Computed values

HISS run on Mg₂Ba₂Sb₃ in P1̄, neutral Mg vacancy (V_{Mg}) (site 1 of 2), 28-atom host supercell (remark: doubtful: the moment doesn't fit the electron count, so bands are partly filled on this k-mesh) finished: calculated largest eigenvalue gap in the neighborhood of the Fermi level = 0.512 eV, calculated energy separation between the highest filled and lowest empty states = 0.000 eV, total spin moment per cell = 1 μB, max. atomic spin moment ms = 0.224 μB
MGGAC run on Sn₂BO₃Br in P321 finished: conduction-band effective mass = 0.77 m0